Computed values

Ca on Al's site next to Hf on Al's site in alpha-Al2O3 (R-3c) (in its lowest form at each charge) was studied in HSE06 (remark: not checked against measurements), where its relaxation volume (charge -1, Fermi level at the valence band top) equals 24.4 Å³ and its relaxation volume (charge -1, Fermi level at the conduction band bottom) equals 16.2 Å³. Ruthenium at an interstitial site complexed with an aluminum-site vacancy in trigonal Al3Ni2 (P-3m1) (vacancy on the 1a Al site, in a hole beside the vacant site) was studied in r2SCAN, where its relaxation volume (180-site supercell) equals -0.9 Å³, its distance from the defect atom to the nearest Al atom equals 2.49 Å, its distance from the Ru defect atom to the center of the vacant site equals 2.37 Å and its Bader charge of the Ru defect atom equals -2.65 e. B on C's site next to O on C's site in C (Fd-3m) (in its lowest form at each charge) was studied in HSE06 (remark: the spin is unsure), where its relaxation volume (charge -1, Fermi level at the valence band top) equals 5.5 Å³, its relaxation volume (charge -1, Fermi level at the conduction band bottom) equals 4.7 Å³, its slope of the formation energy with tensile biaxial strain in the (001) plane (charge -1, Fermi level at the valence band top, minimum over orientations) equals -327 meV/%, its slope of the formation energy with tensile biaxial strain in the (001) plane (charge -1, Fermi level at the valence band top, maximum over orientations) equals -200 meV/%, its slope of the formation energy with tensile strain under uniaxial stress along [110] (charge -1, Fermi level at the valence band top, minimum over orientations) equals -205 meV/% and its slope of the formation energy with tensile strain under uniaxial stress along [110] (charge -1, Fermi level at the valence band top, maximum over orientations) equals 7 meV/%. Substitutional titanium on the hafnium site complexed with substitutional yttrium on the hafnium site in monoclinic hafnium dioxide (charge-state-specific ground-state geometry) was studied in DD-r2SCAN (remark: the pair may not be bound; not checked against measurements), where its relaxation volume (charge -2, Fermi level at the valence band top) equals 7.9 Å³ and its relaxation volume (charge -2, Fermi level at the conduction band bottom) equals 5.4 Å³. Substitutional tungsten on the hafnium site complexed with substitutional yttrium on the zirconium site in HfZrO4 (HZO) (Pc) (atomically ordered alloy, global-minimum geometry for each charge state q) was studied in DD-r2SCAN (remark: not checked against measurements), where its relaxation volume (charge 0) equals 2.3 Å³. Substitutional tantalum on the tin site complexed with substitutional zinc on the tin site in rutile stannic oxide (charge-state-specific ground-state geometry) was studied in HSEsol (remark: not checked against measurements), where its relaxation volume (charge 0) equals -0.1 Å³. Within HSE06, substitutional germanium on the yttrium site complexed with hydrogen at an interstitial site in cubic yttrium(III) oxide (Ia-3) (charge-state-specific ground-state geometry) (remark: the pair may not be bound; not checked against measurements) is found to have a relaxation volume (charge -2, Fermi level at the valence band top) of 11.0 Å³, a relaxation volume (charge -2, Fermi level at the conduction band bottom) of 1.7 Å³, a slope of the formation energy with tensile biaxial strain in the (001) plane (charge -2, Fermi level at the valence band top, minimum over orientations) of -126 meV/%, a slope of the formation energy with tensile biaxial strain in the (001) plane (charge -2, Fermi level at the valence band top, maximum over orientations) of -87 meV/%, a slope of the formation energy with tensile strain under uniaxial stress along [110] (charge -2, Fermi level at the valence band top, minimum over orientations) of -77 meV/% and a slope of the formation energy with tensile strain under uniaxial stress along [110] (charge -2, Fermi level at the valence band top, maximum over orientations) of 7 meV/%. Within DD-r2SCAN, substitutional titanium on the boron site in cubic boron nitride (charge-state-specific ground-state geometry) (remark: not checked against measurements) is found to have a relaxation volume (charge +1, Fermi level at the valence band top) of 11.3 Å³, a relaxation volume (charge +1, Fermi level at the conduction band bottom) of 11.9 Å³, a slope of the formation energy with tensile biaxial strain in the (001) plane (charge +1, Fermi level at the valence band top) of -453 meV/% and a slope of the formation energy with tensile strain under uniaxial stress along [110] (charge +1, Fermi level at the valence band top) of -228 meV/%. Within HSE06, substitutional boron on the carbon site complexed with a silicon antisite on the carbon site in 4H-silicon carbide (charge-state-specific ground-state geometry) (remark: not checked against measurements) is found to have a relaxation volume (charge +1, Fermi level at the valence band top) of 16.8 Å³, a relaxation volume (charge +1, Fermi level at the conduction band bottom) of 17.2 Å³, a slope of the formation energy with tensile biaxial strain in the (001) plane (charge +1, Fermi level at the valence band top) of -333 meV/%, a slope of the formation energy with tensile strain under uniaxial stress along [100] (charge +1, Fermi level at the valence band top, minimum over orientations) of -237 meV/% and a slope of the formation energy with tensile strain under uniaxial stress along [100] (charge +1, Fermi level at the valence band top, maximum over orientations) of 72 meV/%. Substitutional sulfur on the nitrogen site complexed with substitutional sulfur on the nitrogen site in wurtzite aluminum nitride (charge-state-specific ground-state geometry) was studied in DD-r2SCAN (remark: not checked against measurements), where its relaxation volume (charge -1, Fermi level at the valence band top) equals 31.5 Å³, its relaxation volume (charge -1, Fermi level at the conduction band bottom) equals 24.5 Å³, its slope of the formation energy with tensile biaxial strain in the (001) plane (charge -1, Fermi level at the valence band top) equals -654 meV/%, its slope of the formation energy with tensile strain under uniaxial stress along [100] (charge -1, Fermi level at the valence band top, minimum over orientations) equals -250 meV/% and its slope of the formation energy with tensile strain under uniaxial stress along [100] (charge -1, Fermi level at the valence band top, maximum over orientations) equals -197 meV/%. Substitutional gallium on the magnesium site complexed with a magnesium-site vacancy in B1 magnesia (charge-state-specific ground-state geometry) was studied in HSEsol (remark: not checked against measurements), where its relaxation volume (charge 0) equals -0.5 Å³. Substitutional lithium on the gallium site complexed with hydrogen at an interstitial site in wurtzite gallium(III) nitride (P6_3mc) (charge-state-specific ground-state geometry) was studied in r2SCAN (remark: not checked against measurements), where its relaxation volume (charge -1, Fermi level at the valence band top) equals 3.6 Å³, its relaxation volume (charge -1, Fermi level at the conduction band bottom) equals -2.2 Å³, its slope of the formation energy with tensile biaxial strain in the (001) plane (charge -1, Fermi level at the valence band top) equals -37 meV/% and its slope of the formation energy with tensile strain under uniaxial stress along [100] (charge -1, Fermi level at the valence band top) equals -13 meV/%. Substitutional magnesium on the gallium site complexed with a gallium-site vacancy in zinc-blende gallium(III) phosphide (charge-state-specific ground-state geometry) was studied in r2SCAN (remark: the pair may not be bound; not checked against measurements), where its relaxation volume (charge -3, Fermi level at the valence band top) equals -6.1 Å³, its relaxation volume (charge -3, Fermi level at the conduction band bottom) equals 3.0 Å³, its slope of the formation energy with tensile biaxial strain in the (001) plane (charge -3, Fermi level at the valence band top, minimum over orientations) equals 9 meV/%, its slope of the formation energy with tensile biaxial strain in the (001) plane (charge -3, Fermi level at the valence band top, maximum over orientations) equals 97 meV/%, its slope of the formation energy with tensile strain under uniaxial stress along [110] (charge -3, Fermi level at the valence band top, minimum over orientations) equals -3 meV/% and its slope of the formation energy with tensile strain under uniaxial stress along [110] (charge -3, Fermi level at the valence band top, maximum over orientations) equals 101 meV/%. Within r2SCAN, bromine at an interstitial site in anatase titania (most stable configuration on the diffusion path) (remark: not checked against measurements) is found to have a relaxation volume (charge -1, Fermi level at the valence band top) of 20.7 Å³ and a relaxation volume (charge -1, Fermi level at the conduction band bottom) of 21.3 Å³. Interstitial N next to a vacancy of Os in OsAl (Pm-3m) was studied in r2SCAN, where its relaxation volume (216-site supercell) equals 5.2 Å³, its distance from the defect atom to the nearest Al atom equals 1.82 Å, its distance from the N defect atom to the center of the vacant site equals 2.19 Å and its Bader charge of the N defect atom equals -1.77 e. Within r2SCAN, nickel at an interstitial site in tetragonal HfSiO4 (hafnium orthosilicate) (I4_1/amd) (most stable configuration on the diffusion path) (remark: not checked against measurements) is found to have a relaxation volume (charge 0) of 6.8 Å³. Substitutional aluminum on the zinc site complexed with substitutional copper on the zinc site in wurtzite zinc(II) oxide (charge-state-specific ground-state geometry) was studied in DD-r2SCAN (remark: not checked against measurements), where its relaxation volume (charge +1, Fermi level at the valence band top) equals -2.2 Å³, its relaxation volume (charge +1, Fermi level at the conduction band bottom) equals 0.3 Å³, its slope of the formation energy with tensile biaxial strain in the (001) plane (charge +1, Fermi level at the valence band top) equals -6 meV/%, its slope of the formation energy with tensile strain under uniaxial stress along [100] (charge +1, Fermi level at the valence band top, minimum over orientations) equals -17 meV/% and its slope of the formation energy with tensile strain under uniaxial stress along [100] (charge +1, Fermi level at the valence band top, maximum over orientations) equals 6 meV/%. Within DD-r2SCAN, substitutional hafnium on the silicon site complexed with potassium at an interstitial site in α-quartz silicon dioxide (charge-state-specific ground-state geometry) (remark: depends on the cell's size; not checked against measurements) is found to have a relaxation volume (charge +1, Fermi level at the valence band top) of 51.8 Å³, a relaxation volume (charge +1, Fermi level at the conduction band bottom) of 72.5 Å³, a slope of the formation energy with tensile biaxial strain in the (001) plane (charge +1, Fermi level at the valence band top) of -233 meV/%, a slope of the formation energy with tensile strain under uniaxial stress along [100] (charge +1, Fermi level at the valence band top, minimum over orientations) of -154 meV/% and a slope of the formation energy with tensile strain under uniaxial stress along [100] (charge +1, Fermi level at the valence band top, maximum over orientations) of -17 meV/%. Iridium at an interstitial site in zinc-blende gallium(III) arsenide (F-43m) (charge-state-specific ground-state geometry) was studied in DD-r2SCAN, where its relaxation volume (charge -1, Fermi level at the valence band top) equals 17.7 Å³, its relaxation volume (charge -1, Fermi level at the conduction band bottom) equals -0.4 Å³, its slope of the formation energy with tensile biaxial strain in the (001) plane (charge -1, Fermi level at the valence band top, minimum over orientations) equals -109 meV/%, its slope of the formation energy with tensile biaxial strain in the (001) plane (charge -1, Fermi level at the valence band top, maximum over orientations) equals -67 meV/%, its slope of the formation energy with tensile strain under uniaxial stress along [110] (charge -1, Fermi level at the valence band top, minimum over orientations) equals -59 meV/% and its slope of the formation energy with tensile strain under uniaxial stress along [110] (charge -1, Fermi level at the valence band top, maximum over orientations) equals -33 meV/%. Within PBEsol, interstitial Si in CaF2 (Fm-3m) (in the lowest form on its migration path) (remark: a rival form or path lies close; not checked against measurements) is found to have a relaxation volume (charge 0) of 31.2 Å³. Within HSE06, a bismuth substitutional complexed with nitrogen at an interstitial site in diamond cubic silicon (Fd-3m) (charge-state-specific ground-state geometry) is found to have a relaxation volume (charge +2, Fermi level at the valence band top) of 22.3 Å³, a relaxation volume (charge +2, Fermi level at the conduction band bottom) of 16.6 Å³, a slope of the formation energy with tensile biaxial strain in the (001) plane (charge +2, Fermi level at the valence band top, minimum over orientations) of -253 meV/%, a slope of the formation energy with tensile biaxial strain in the (001) plane (charge +2, Fermi level at the valence band top, maximum over orientations) of -10 meV/%, a slope of the formation energy with tensile strain under uniaxial stress along [110] (charge +2, Fermi level at the valence band top, minimum over orientations) of -140 meV/% and a slope of the formation energy with tensile strain under uniaxial stress along [110] (charge +2, Fermi level at the valence band top, maximum over orientations) of 65 meV/%. Within r2SCAN, As on Se's site in zinc-blende ZnSe (F-43m) (in its lowest form at each charge) (remark: the spin is unsure; not checked against measurements) is found to have a relaxation volume (charge +1, Fermi level at the valence band top) of 18.0 Å³, a relaxation volume (charge +1, Fermi level at the conduction band bottom) of 28.5 Å³, a slope of the formation energy with tensile biaxial strain in the (001) plane (charge +1, Fermi level at the valence band top, minimum over orientations) of -100 meV/%, a slope of the formation energy with tensile biaxial strain in the (001) plane (charge +1, Fermi level at the valence band top, maximum over orientations) of 19 meV/%, a slope of the formation energy with tensile strain under uniaxial stress along [110] (charge +1, Fermi level at the valence band top, minimum over orientations) of -52 meV/% and a slope of the formation energy with tensile strain under uniaxial stress along [110] (charge +1, Fermi level at the valence band top, maximum over orientations) of 44 meV/%. Substitutional germanium on the cadmium site in zinc-blende cadmium telluride (charge-state-specific ground-state geometry) was studied in DD-r2SCAN (remark: not checked against measurements), where its relaxation volume (charge 0) equals 7.1 Å³, its slope of the formation energy with tensile biaxial strain in the (001) plane (charge 0) equals -12 meV/% and its slope of the formation energy with tensile strain under uniaxial stress along [110] (charge 0) equals -6 meV/%. Within r2SCAN, substitutional tantalum on the germanium site in rutile germanium oxide (P4_2/mnm) (charge-state-specific ground-state geometry) (remark: not checked against measurements) is found to have a relaxation volume (charge +1, Fermi level at the valence band top) of 7.5 Å³, a relaxation volume (charge +1, Fermi level at the conduction band bottom) of 15.7 Å³, a slope of the formation energy with tensile biaxial strain in the (001) plane (charge +1, Fermi level at the valence band top) of -119 meV/% and a slope of the formation energy with tensile strain under uniaxial stress along [100] (charge +1, Fermi level at the valence band top) of -31 meV/%. Substitutional aluminum on the silicon site complexed with substitutional magnesium on the silicon site in beta-silicon nitride (charge-state-specific ground-state geometry) was studied in HSEsol (remark: the pair may not be bound; not checked against measurements), where its relaxation volume (charge -2, Fermi level at the valence band top) equals 14.3 Å³ and its relaxation volume (charge -2, Fermi level at the conduction band bottom) equals 10.1 Å³. Within r2SCAN, substitutional carbon on the oxygen site complexed with an oxygen-site vacancy in wurtzite beryllia (most stable configuration on the diffusion path) (remark: a rival form or path lies close; not checked against measurements) is found to have a relaxation volume (charge -2, Fermi level at the valence band top) of 7.7 Å³ and a relaxation volume (charge -2, Fermi level at the conduction band bottom) of -8.1 Å³. Within HSE06, substitutional cadmium on the gallium site in beta-gallia (C2/m) (charge-state-specific ground-state geometry) (remark: not checked against measurements) is found to have a relaxation volume (charge 0) of 9.9 Å³. Within HSE06, B on Si's site next to a vacancy of O in Si2N2O (Cmc21) (in its lowest form at each charge) (remark: not checked against measurements) is found to have a relaxation volume (charge 0) of -4.0 Å³. Within DD-r2SCAN, substitutional copper on the aluminum site in zinc-blende aluminum arsenide (charge-state-specific ground-state geometry) (remark: the spin is unsure; not checked against measurements) is found to have a relaxation volume (charge 0) of -3.6 Å³, a slope of the formation energy with tensile biaxial strain in the (001) plane (charge 0, minimum over orientations) of -14 meV/%, a slope of the formation energy with tensile biaxial strain in the (001) plane (charge 0, maximum over orientations) of 35 meV/%, a slope of the formation energy with tensile strain under uniaxial stress along [110] (charge 0, minimum over orientations) of -40 meV/% and a slope of the formation energy with tensile strain under uniaxial stress along [110] (charge 0, maximum over orientations) of 26 meV/%. Within r2SCAN, He trapped at a vacancy of Ni in orthorhombic Ni2Si (dinickel silicide) (Pnma) (symmetry-distinct Ni site of lowest energy, 5 He–Si and 8 He–Ni contacts) (remark: rough, from a coarse k-mesh) is found to have a relaxation volume of 1.2 Å³. Within HSE06, Ca on La's site next to a vacancy of O in rhombohedral LaAlO3 (R-3c) (in its lowest form at each charge) (remark: rough, as the host's stress is far from linear; not checked against measurements) is found to have a relaxation volume (charge 0) of -2.9 Å³.